{"compound": "elementary step SiF₂I₂* → SiF₂I* + I* at the Co/Si-terminated (110) surface of CoSi₂", "method": "r2SCAN+rVV10//rev-vdW-DF2", "remark": "not checked against measurements", "reaction energy with each species adsorbed separately [eV]": -1.77}
{"compound": "surface reaction SiCl₂OCH₃* → SiClOCH₃* + Cl* over ZrSi₂(021), Si-terminated, axes c < a < b", "method": "RPBE//rev-vdW-DF2", "remark": "not checked against measurements", "reaction energy with each species adsorbed separately [eV]": -0.36}
{"compound": "CHC(CF₃)O* + O* -> CC(CF₃)O* + OH* on Rh (100)", "method": "r2SCAN+rVV10//rev-vdW-DF2", "remark": "not checked against measurements", "reaction energy with each species adsorbed separately [eV]": 0.27}
{"compound": "reaction HCl* → Cl* + H* on Al/Cu-terminated θ-CuAl2(101)", "method": "RPBE//rev-vdW-DF2", "remark": "not checked against measurements", "reaction energy with each species adsorbed separately [eV]": -1.42}
{"compound": "α-AlF₃(011̄2) (CN = 5 site)", "system": "ligand transfer F* + SiCl4 → Cl* + SiFCl3, which hands Cl to a top Al atom (originally bonded to 5 F), surface unit cell of 1.92 nm²", "method": "rev-vdW-DF2//r2SCAN+rVV10", "remark": "not checked against measurements; the ligand ends on another atom", "ΔE_rxn from the most strongly bound state found to the separated products [eV]": 0.94}
{"compound": "amorphous As2Se3", "system": "reaction As-As + H2 → As-H + H-As of one molecule with one As-As bond, at one 2.54 Å bond picked for a low product, with the attacked As bonded to 2 Se and 1 As, and the leaving As to 2 Se and 1 As at angles of 84° and 114° to the bond", "method": "r2SCAN on r2SCAN+rVV10 geometries", "remark": "the same calculation in r2SCAN+rVV10 missed its lab check on reaction energies; a learned potential made the glass", "energy change on reaction, starting from the free gas and the gas-free glass (negative when favoured) [eV]": 0.21}
{"compound": "*BHN(C(CH₃)(NCH₃))(CH₃) → *Me-amd + *BH over Ru(101̄1)", "system": "Me-amd: N,N'-dimethylacetamidinate", "method": "rev-vdW-DF2", "remark": "not checked against measurements", "reaction energy with each species adsorbed separately [eV]": -0.08}
{"compound": "Y₂O₃ in the amorphous state", "system": "reaction Y-O + HCl → Y-Cl + H-O of one molecule with one Y-O bond, averaged over 3 representative bonds", "method": "r2SCAN on r2SCAN+rVV10 geometries", "remark": "the same calculation in r2SCAN+rVV10 missed its lab check on reaction energies; a learned potential made the glass; the search is unsure in glasses with a metal; at some sites the attacked bond doesn't fully break; at some sites it includes a lasting rearrangement of the glass", "energy change on reaction, starting from the free gas and the gas-free glass (negative when favoured) [eV]": -0.15}
{"compound": "amorphous SiO₂ terminated with free OH groups at 1.4 per nm²", "system": "etch step (*O)3SiF + HF(g) + H2O(g) → (*O)2SiF2 + *OH + H2O(g) (HF breaking the Si-O back bond, with H2O as the proton's relay), attack on the 1.65 Å bond of the Si with pre-reaction bonds to F (1.58 Å) and O (1.63, 1.63, 1.65 Å), in a cell of 1.45 nm²", "method": "HSE06-D3(BJ)//r2SCAN+rVV10", "remark": "not checked against measurements; one patch of a glass that a learned potential made; one site of one small amorphous model; other bonds change too; the surface is metastable, as it has a lower form", "ΔE_rxn with reactants and products at infinite separation [eV]": -2.00, "energy of the adsorbed products relative to the separated reactants [eV]": -2.48, "E_des of the gaseous product [eV]": 0.48}
{"compound": "reaction Ni(dmap)2* → Ni(CH3N(CH3)CH2C(CH3)O)(dmap)* + H* on Al/Ni-terminated NiAl(110) precovered with 4.9 Al(CH3) per nm²", "system": "1.64 nm² cell, dmap: 1-dimethylamino-2-propoxide", "method": "RPBE//rev-vdW-DF2", "remark": "this method puts whole depositions too far uphill; the layer rearranges into a higher form than its reference, and a lower one may exist; an adsorbed state may be short-lived; close to its periodic image, so may depend on the cell's size", "reaction energy with each species adsorbed separately [eV]": 2.02}
{"compound": "GeSe in the amorphous state", "system": "reaction Ge-Ge + NH3 → Ge-NH2 + H-Ge of one molecule with one Ge-Ge bond, cleaving one typical 2.47 Å bond, attacked Ge center with 2 Se and 2 Ge ligands, leaving Ge with 2 Se and 2 Ge, angles to the bond at the leaving atom 91°, 102° and 151°", "method": "r2SCAN+rVV10", "remark": "this method missed its lab check on reaction energies; a learned potential made the glass", "energy change on reaction, starting from the free gas and the gas-free glass (negative when favoured) [eV]": 1.75}
{"compound": "surface reaction Al(CH₃CH(CH₂)CH₃)(C5H5)(ad) → Al(CH₃CH(CH₂)CH₃)(ad) + C5H5(ad) on Al-terminated Ni₂Al₃ (101̄1)", "method": "r2SCAN+rVV10//rev-vdW-DF2", "remark": "this method puts whole depositions too far uphill", "reaction energy with each species adsorbed separately [eV]": -0.91}